LAK on r²SCAN geometries gives an O atom (bonded to 2 In, 1 Ga and 1 Zn; 3.07 Å from the defect) at an O vacancy holding one H (charge -1; as H on metal; the missing O was bonded to 2 In, 1 Ga and 1 Zn; nearest metals In at 1.3 Å, In at 2.1 Å, Ga at 2.3 Å, Zn at 2.7 Å and Ga at 3.4 Å) in InGaZnO$_4$ (amorphous, quench rate = 3 K/ps) (remark: such values missed their lab check; a learned potential made the glass; metals trap two of the electrons, and in HSE06 such forms are almost never as stable as charge +1) a ¹⁷O NMR quadrupolar coupling parameter C_Q of -2.83 MHz.